Crystal  System  Method  Remark  Result
cluster of 5 Mo atoms on α-cristobalite SiO2(101) terminated by 2.4 OSi(CH3)3 and 2.4 OH groups per square nanometer  lowest form found, unreacted with the surface  DFT (PBEsol)  the same calculation in r2SCAN+rVV10 missed its lab check; an atom lies within the surface; may include a change of the surface itself; rests on an intact structure that is metastable against reacting with the surface  binding energy per atom against isolated adatoms (positive if bound) 3.64 eV; energy to detach one atom as an isolated adatom 5.14 eV
InGaZnO4 in the amorphous state  O atom (bonded to 2 In, 1 Ga and 1 Zn; 3.13 Å from the defect) at an O vacancy (charge 0; the missing O was bonded to 3 In and 1 Ga; nearest metals In at 1.7 Å, In at 2.2 Å, Ga at 2.2 Å, In at 2.3 Å and Ga at 3.5 Å)  r2SCAN meta-GGA  not checked against measurements; a learned potential made the glass; it may ionize in a larger cell; with the core hole its sign may differ  initial-state O 1s binding-energy shift (relative to its element's mean in the defect-free film) 0.09 eV; initial-state O 1s binding-energy shift (relative to the same atom without the defect) 0.04 eV